DFT results

At the r2SCAN level, Mo substituting for Al at the Σ3 (112)[1-10] symmetric tilt grain boundary in L12 Al3Sc (most stable site, one solute atom per 1.64 nm²) shows a distance between the molybdenum solute and its closest aluminum neighbor of 2.61 Å, a distance between the molybdenum solute and its closest scandium neighbor of 3.04 Å, a Bader charge on the Mo solute atom of -1.75 e, a Hirshfeld magnetic moment on the Mo solute atom of 0.00 Bohr magnetons and a Mo solute Voronoi volume of 18.3 Å³.